Computed values

formula  space group  case  method  remark  result
Ga₂Te₃  Cc, #9  -  r2SCAN meta-GGA  -  r2SCAN Boltzmann-transport lattice thermal conductivity κl along the best-conducting direction at 300 K 3.83 W m⁻¹ K⁻¹
SeTe  P1, #1  -  r2SCAN+rVV10  -  r2SCAN Boltzmann-transport lattice thermal conductivity κl along the best-conducting direction at 300 K 2.54 W m⁻¹ K⁻¹
Ga₂SSi  I-42d, #122  -  r2SCAN meta-GGA  -  r2SCAN Boltzmann-transport lattice thermal conductivity κl along the best-conducting direction at 300 K 13.41 W m⁻¹ K⁻¹
BiInTe₂  R-3m, #166  temperature: 300  r2SCAN meta-GGA  without scattering by electrons  r2SCAN Boltzmann-transport lattice thermal conductivity κl along the best-conducting direction at 300 K 1.04 W m⁻¹ K⁻¹; directionally averaged lattice thermal conductivity κl at 300 K for a monoisotopic composition (Peierls–Boltzmann equation, r2SCAN) 0.96 W m⁻¹ K⁻¹; κL along a at 300 K (BTE, r2SCAN) 1.04 W m⁻¹ K⁻¹; BTE-calculated b-direction phonon thermal conductivity κph at 300 K in r2SCAN 1.04 W m⁻¹ K⁻¹; κL along c at 300 K (r2SCAN-BTE) 0.80 W m⁻¹ K⁻¹